formula  case  functional  remark  ΔE‡ (forward) [eV]  reverse reaction barrier [eV]
O vacancy near the interface of SiO2 on the (0001) and (000-1) faces of 4H-SiC  1.2 Å into the amorphous SiO2 from interface 2, the C face, (000-1), of 4H-SiC against SiO2, total charge 0, reaction: among the atoms of Si-Si + H2, a step that breaks H-H and forms Si-H and Si-H  RPBE  one path at one site in one model; a more direct path may be much lower; not checked against measurements  1.10  2.53